First-principles data

We ran GGA-PBEsol on tetragonal Hg2ZnS2Se [No. 107] and found that its softest optical mode frequency at q = 0 (negative if unstable) is -116.9 cm⁻¹, its power reflection coefficient at 589 nm is 36.85 %, its index of refraction n for 589 nm light is 3.875, its index of refraction n for 193 nm light is 1.130 and its extinction coefficient at 193 nm is 1.743.
We ran r2SCAN meta-GGA on monoclinic Zn2SeTe [No. 8] and found that its mh* (harmonic average over directions) is 0.278 mₑ.
When Au2Al2SeS3 [C2] (on the lattice of Ag2Al2SeS3) is calculated with r2SCAN meta-GGA, the electron effective mass is 0.33 mₑ.
When TeBr [C2/m] is calculated with rev-vdW-DF2, the volume is 33.2 A^3/atom.